Q: What does DFT (r2SCAN) give for Mg₃SSe₂(010) surface (space group Cc, no. 9) (slab thickness = 18.6 Å)?
A: The EA is 2.95 eV.

Task: estimate the PBEsol+D3(BJ) result for BaH₂TeO₂F₄(100) surface (space group Pmn2₁, no. 31) (slab thickness = 12.3 Å).
Answer: EA 2.09 eV

Q: What does hybrid DFT (HSE06) give for a slab model of the (001) surface of lithium ytterbium oxide LiYbO₂ (thickness of about 7 Å, with substitution of the outermost Yb by Y) (remark: doubtful; 4f levels left out)?
A: The EA is 1.08 eV.

Task: estimate the r²SCAN+SOC result for fluorite-type HgF₂(110) surface (slab thickness = 9.8 Å).
Answer: EA 6.02 eV

Q: What does hybrid DFT (HSE06) give for GaAlNAs(100) surface (space group Pmn2₁, no. 31) (slab thickness = 8.7 Å)?
A: The EA is 3.59 eV.

Q: What does vdW-DF3-opt2 give for a (010) film of BeZnS2 (about 7 Å thick ({110} on the underlying cubic axes))?
A: The EA is 3.41 eV.

Q: What does r²SCAN+D3(BJ) give for a free-standing 2D crystal of Hf₂TiS₂Se₄ (space group C2/m, no. 12) (layer count 2)?
A: The EA is 5.42 eV.

Q: What does hybrid DFT (HSE06) give for BaAlSiF(100) surface (space group P4/nmm, no. 129) (slab thickness = 8.4 Å)?
A: The EA is 3.07 eV.

Q: What does DFT-PBEsol give for the (001) face of indium bromide InBr₂ (space group Pnna, no. 52) (slab thickness = 15.5 Å)?
A: The EA is 4.19 eV.

Q: What does DFT (LDA) give for the neutral V(Cl) defect (2-fold site) in a sheet of lithium zinc chloride LiZnCl₃ (supercell of 40 atoms)?
A: The EA is 5.54 eV.

Task: estimate the vdW-DF3-opt1 result for In₂Ga₃AsSb₄(100) surface (space group Imm2, no. 44) (slab thickness = 8.7 Å).
Answer: EA 4.17 eV

Q: What does r²SCAN+D3(BJ) give for a free-standing 2D crystal of NbSeSI₂ (space group P1̄, no. 2) (1L)?
A: The EA is 3.81 eV.

Q: What does HISS give for SnGeSeTe(010) surface (space group R3m, no. 160) (slab thickness = 10.4 Å)?
A: The EA is 4.12 eV.

Q: What does rVV10 give for a free-standing 2D crystal of SnGeSSe₃ (space group Cm, no. 8) (layer count 2) (remark: doubtful)?
A: The EA is 5.78 eV.

Q: What does DFT (r2SCAN) give for the Se(Te) defect in a sheet of tungsten telluride WTe₂ (4.17% Se doping)?
A: The EA is 3.75 eV.

Task: estimate the DFT (r2SCAN) result for CaLaAsSe(112̄0) surface (space group R3m, no. 160) (slab thickness = 10.7 Å).
Answer: EA 2.94 eV

Task: estimate the HSE12 result for the (112̄0) face of lead cadmium tin selenide Pb₂CdSnSe₄ (space group R3m, no. 160) (slab thickness = 6.3 Å).
Answer: EA 4.18 eV

Q: What does DFT (r2SCAN) give for the (010) face of cesium bromide CsBr₃ (space group Pnma, no. 62) (slab thickness = 16.4 Å)?
A: The EA is 3.84 eV.

Q: What does AM05 give for the (112̄0) face of lanthanum lutetium oxide LaLuO₃ (space group P3m1, no. 156) (slab thickness = 7.5 Å)?
A: The EA is 0.68 eV.

Q: What does BEEF-vdW give for the (112̄0) face of calcium magnesium phosphide CaMg₅P₄ (space group P3̄m1, no. 164) (slab thickness = 4.2 Å)?
A: The EA is 3.41 eV.

Task: estimate the DFT (r2SCAN) result for Ge₂STe(010) surface (space group P2₁/m, no. 11) (slab thickness = 4.0 Å).
Answer: EA 4.15 eV

Task: estimate the EV93 result for the (010) surface of alpha-RuP4 (space group P21/c) (9.3 Å film).
Answer: EA 4.40 eV

Q: What does DFT-PBEsol give for the (001) face of sodium calcium bismuth oxide Na₃Ca₂BiO₆ (space group Fddd, no. 70) (slab thickness = 10.0 Å)?
A: The EA is 2.61 eV.

Task: estimate the DFT (r2SCAN) result for the (100) face of tin germanide SnGe₂ (space group I4̄m2, no. 119) (film thickness: 4.2 Å, termination: H).
Answer: EA 3.59 eV